intermetallic NiPd4 (R-3m, no. 166) by r2SCAN -> magnetization M 0.47 μB per atom
Sr2Ca2Mn3FeO12 (Pm, no. 6) by r²SCAN+U -> magnetization M 0.35 μB per atom
intermetallic Ti2WFe (P4/mmm, no. 123) by r2SCAN -> magnetization M 0.00 μB per atom
cesium magnesium plutonium fluoride (CsMgPuF6) (Imma, no. 74) by r²SCAN+U -> magnetization M 0.56 μB per atom